{"compound": "trigonal InB₂P₂Sb", "space_group": "P3m1", "method": "DFT (LDA)", "V/N [Å³ per atom]": 18}
{"compound": "orthorhombic Ir₂In₂B", "space_group": "Immm", "method": "hybrid DFT (HSE06)", "electronic density of states near the Fermi level (within about 0.2 eV) [states/eV per atom]": 0.263}
{"compound": "CdZr2Au3", "space_group": "P4/mmm", "method": "hybrid DFT (HSE06)", "V/N [Å³ per atom]": 19}
{"compound": "CaSn2Sb", "space_group": "P4/mmm", "method": "MS-B86bl", "V/N [Å³ per atom]": 27}
{"compound": "Zn6SeTe5", "space_group": "Pmm2", "method": "DFT-PBEsol", "calculated Eg (direct) [eV]": 1.028}
{"compound": "orthorhombic MgIr₃", "space_group": "Imm2", "method": "HSEsol", "electronic density of states near the Fermi level (within about 0.2 eV) [states/eV per atom]": 0.341, "mean magnitude of the group velocity on the Fermi surface [10⁵ m/s]": 7.336, "Voigt–Reuss–Hill shear modulus [GPa]": 153.6, "Young's modulus (Voigt–Reuss–Hill average) [GPa]": 393.3, "Hill-averaged Poisson ratio": 0.280, "polycrystalline longitudinal elastic wave velocity vl [km s⁻¹]": 5.302}
{"compound": "tetragonal ordered Cs₀.₂₅K₀.₂₅Rb₀.₅MgBi", "space_group": "I4mm", "method": "hybrid DFT (HSE06)", "ΔHf [eV per atom]": -0.6}
{"compound": "1T-PtSe₂", "system": "uniaxial [112̄0] strain of +1.5%, laterally clamped", "method": "DFT (LDA)", "remark": "doubtful: it relaxed to a cell whose proportions differ from the given one's by over 8%", "lowest zone-centre optic mode frequency (negative when imaginary) [1/cm]": 158.6}
{"compound": "trigonal ordered Ga₀.₇₅Al₀.₂₅As₀.₂₅Sb₀.₇₅", "space_group": "P3m1", "method": "HSE12s", "V/N [Å³ per atom]": 27}
{"compound": "tetragonal LaAgTe", "space_group": "P4/nmm", "system": "ε_[100] = -0.75%, uniaxial", "method": "DFT-PBEsol", "lowest zone-centre optic mode frequency (negative when imaginary) [1/cm]": 34.44}
{"compound": "Ca2Pd2Li", "space_group": "Immm", "method": "DFT (r2SCAN)", "V/N [Å³ per atom]": 21}
{"compound": "trigonal SrMg₅As₄", "space_group": "P3̄m1", "method": "hybrid DFT (HSE06)", "calculated bandgap [eV]": 1.7}
{"compound": "monoclinic TaPtGe", "space_group": "P2₁/m", "system": "using the VPtGe cell parameters", "method": "DFT-PBEsol", "lowest zone-centre optic mode frequency (negative when imaginary) [1/cm]": 89.25}
{"compound": "cubic Ni₂Si", "space_group": "Fm3̄m", "system": "using the Ir₂Si cell parameters", "method": "hybrid DFT (HSE06)", "total magnetic moment per atom [μB/atom]": 0.0}
{"compound": "zinc-blende Si₀.₅Ge₀.₅", "system": "(111) in-plane biaxial strain of +1.2%", "method": "GFN1-xTB (tight binding)", "calculated Eg (direct) [eV]": 1.729}
{"compound": "trigonal AuGeSb", "space_group": "P3m1", "method": "PET-OMat-S (machine-learned potential)", "remark": "doubtful: it relaxed to a cell whose proportions differ from the given one's by over 8%", "V/N [Å³ per atom]": 23}
{"compound": "solid hydrogen peroxide (HO)", "method": "PET-OMat-S+D3(BJ) (machine-learned potential)", "lowest zone-centre optic mode frequency (negative when imaginary) [1/cm]": 96.63}
{"compound": "trigonal RaCd₂Sb₂", "space_group": "P3̄m1", "system": "2 GPa", "method": "DFT (r2SCAN)", "V/N [Å³ per atom]": 33}
{"compound": "BeZnSi2P4", "space_group": "I-4", "method": "DFT (r2SCAN)", "cell parameter a [Å]": 5.242, "unit-cell edge length c [Å]": 10.36, "calculated density [g/cm^3]": 2.969, "avg. NN distance rNN [Å]": 2.229}
{"compound": "SiGeCl4", "space_group": "Pmn21", "system": "+3% biaxial strain in the (100) plane, other dimensions held", "method": "HSE06+D3", "calculated bandgap [eV]": 2.9}
{"compound": "monoclinic Sr₂RuCdO₆", "space_group": "C2/m", "method": "MACE-MPA-0 (machine-learned potential)", "V/N [Å³ per atom]": 14}
{"compound": "BaMg2Cu", "space_group": "R3m", "method": "MACE-MPA-0 (machine-learned potential)", "ΔHf [eV per atom]": 0.0}
{"compound": "monoclinic Ga₂AlPAs₂", "space_group": "Cm", "method": "DFT (LDA)", "ΔHf [eV per atom]": -0.4}
{"compound": "c-BP", "system": "uniaxial [001] strain of -3.6%, laterally clamped", "method": "r²SCANh", "calculated bandgap [eV]": 1.3, "expt.": "unstrained BP (F-43m): band gap 2.0 eV (298 K)"}